Simulation summary

orthorhombic ordered Hf0.25Ti0.75Si2 (C222, no. 21), (001) biaxial strain, ε∥ = +2%, ε⊥ = 0
functional: LDA
average DOS within approximately ±0.4 eV of the Fermi level: 0.366 states/eV per atom

monoclinic ordered Sn0.5Ge0.5Se2 (C2/m, no. 12), ordered P-3m1 structure
functional: PBE+D3(BJ)
remark: doubtful
average DOS within approximately ±0.4 eV of the Fermi level: 0.242 states/eV per atom

monoclinic RuCoPd2Si8 (P2/m, no. 10)
functional: PBE
average DOS within approximately ±0.4 eV of the Fermi level: 0.293 states/eV per atom

trigonal NbW3S4Se4 (P3m1, no. 156)
functional: GFN1-xTB (tight binding)
average DOS within approximately ±0.4 eV of the Fermi level: 0.294 states/eV per atom
polycrystalline shear modulus in the Voigt-Reuss-Hill approximation: 24.47 GPa
VRH Young's modulus: 64.28 GPa
elastic constant C11: 166.6 GPa
elastic constant C12: 32.05 GPa
elastic constant C13: 14.08 GPa

monoclinic HfZrTa2Te8 (P2/m, no. 10)
functional: LDA
average DOS within approximately ±0.4 eV of the Fermi level: 0.482 states/eV per atom

tetragonal KCeTiO4 (P4/nmm, no. 129)
functional: PBEsol
remark: doubtful
average DOS within approximately ±0.4 eV of the Fermi level: 0.671 states/eV per atom
near-EF spin polarization: 74.10 %

tetragonal Ba3Sn2Te7 (I4/mmm, no. 139), P = 2 GPa
functional: r2SCAN
remark: doubtful
average DOS within approximately ±0.4 eV of the Fermi level: 0.279 states/eV per atom

In3Al3N4P2 (Cm)
functional: PBE
average DOS within approximately ±0.4 eV of the Fermi level: 0.076 states/eV per atom

cubic Al3Te4 (Fd-3m, no. 227), in the Ga3Te4 lattice
functional: r2SCAN
average DOS within approximately ±0.4 eV of the Fermi level: 0.270 states/eV per atom

orthorhombic RuCo3Si8 (Cmmm, no. 65)
functional: PBE
average DOS within approximately ±0.4 eV of the Fermi level: 0.402 states/eV per atom

trigonal Ga4Al2N5P (P3m1, no. 156)
functional: r2SCAN
average DOS within approximately ±0.4 eV of the Fermi level: 0.039 states/eV per atom

rhombohedral CoAg2Al2 (R-3m, no. 166), collinear AFM, moments changing sign from one (11-20) plane to the next
functional: PBE
average DOS within approximately ±0.4 eV of the Fermi level: 0.562 states/eV per atom
maximum site-projected spin moment: 0.272 μ_B
energy relative to the ferromagnetically initialized state: 14.24 meV per Co atom

orthorhombic Y2Ni8GaAl (Cmmm, no. 65), (010) biaxial strain, ε∥ = +1%, ε⊥ = 0
functional: PBE
average DOS within approximately ±0.4 eV of the Fermi level: 0.682 states/eV per atom

monoclinic HfZrV4N6 (C2/m, no. 12)
functional: LDA
average DOS within approximately ±0.4 eV of the Fermi level: 0.576 states/eV per atom

tetragonal GdRu4Ga8 (I4/mmm, no. 139), (001) biaxial strain, ε∥ = +3%, ε⊥ = 0
functional: PBEsol
average DOS within approximately ±0.4 eV of the Fermi level: 0.825 states/eV per atom
near-EF spin polarization: -2.75 %
maximum site-projected spin moment: 6.783 μ_B
E_strained − E_unstrained: 27.18 meV/atom
average in-plane stress (σxx + σyy)/2 (tensile > 0): 8.615 GPa

Sc5Al2P7 (C2/m)
functional: PBE
average DOS within approximately ±0.4 eV of the Fermi level: 0.155 states/eV per atom

hexagonal Ir11Ni (P-6m2, no. 187), P = 4 GPa
functional: PBE
average DOS within approximately ±0.4 eV of the Fermi level: 1.272 states/eV per atom

orthorhombic CoNi3Si8 (Pmmm, no. 47), -1% biaxial strain parallel to (001)
functional: r2SCAN
average DOS within approximately ±0.4 eV of the Fermi level: 0.143 states/eV per atom
E_strained − E_unstrained: 2.867 meV/atom
average in-plane stress (σxx + σyy)/2 (tensile > 0): -3.784 GPa

monoclinic Sn4GeSi7 (Cm, no. 8)
functional: r2SCAN+rVV10
average DOS within approximately ±0.4 eV of the Fermi level: 0.110 states/eV per atom

tetragonal Ru5Cu2Al7 (P4/mmm, no. 123)
functional: r2SCAN
remark: doubtful: the average over energy may be far from the value at the Fermi level itself, and can even change the other way
average DOS within approximately ±0.4 eV of the Fermi level: 0.443 states/eV per atom

trigonal RhCo6Ni5 (P3m1, no. 156), -0.8% [0001] uniaxial strain
functional: PBE
average DOS within approximately ±0.4 eV of the Fermi level: 1.165 states/eV per atom
near-EF spin polarization: -58.35 %
maximum site-projected spin moment: 1.758 μ_B
E_strained − E_unstrained: 0.699 meV/atom
uniaxial normal stress (compression negative): -2.658 GPa

orthorhombic NbMo3S8 (Pmm2, no. 25)
functional: GFN1-xTB (tight binding)
remark: doubtful: it relaxed to a cell whose proportions differ from the given one's by over 8%
average DOS within approximately ±0.4 eV of the Fermi level: 0.313 states/eV per atom

cubic Ni6MnS8 (Fm-3m, no. 225)
functional: r2SCAN
average DOS within approximately ±0.4 eV of the Fermi level: 0.582 states/eV per atom
near-EF spin polarization: -4.82 %
maximum site-projected spin moment: 2.969 μ_B

rhombohedral HfNb6N7 (R-3m, no. 166)
functional: LAK
average DOS within approximately ±0.4 eV of the Fermi level: 0.479 states/eV per atom

Ta3VC2 (P63/mmc)
functional: PBE
average DOS within approximately ±0.4 eV of the Fermi level: 0.695 states/eV per atom
near-EF spin polarization: -0.98 %
maximum site-projected spin moment: 0.904 μ_B

Ni8GeSi3 (Pm)
functional: RPBE
average DOS within approximately ±0.4 eV of the Fermi level: 0.425 states/eV per atom

In5GaSb6 (C2/m), at 2 GPa
functional: PBEsol
remark: doubtful
average DOS within approximately ±0.4 eV of the Fermi level: 0.524 states/eV per atom

monoclinic VReS2Te2 (Pm, no. 6), in the MoReS2Te2 lattice
functional: r2SCAN+rVV10
average DOS within approximately ±0.4 eV of the Fermi level: 0.504 states/eV per atom

monoclinic Ga4Al4N7As (Pm, no. 6), +1.6% [100] uniaxial strain
functional: PBE
average DOS within approximately ±0.4 eV of the Fermi level: 0.055 states/eV per atom
E_strained − E_unstrained: 2.214 meV/atom
uniaxial normal stress (compression negative): 3.684 GPa

tetragonal Ba3TaTi2O9 (P4/mmm, no. 123)
functional: r2SCAN
average DOS within approximately ±0.4 eV of the Fermi level: 0.192 states/eV per atom

Mo4Cr4CN7 (P3m1), +2% biaxial strain in the (0001) plane
functional: PBEsol
remark: doubtful
average DOS within approximately ±0.4 eV of the Fermi level: 0.622 states/eV per atom

tetragonal BaLaC12 (P4/mmm, no. 123)
functional: optB88-vdW
average DOS within approximately ±0.4 eV of the Fermi level: 0.621 states/eV per atom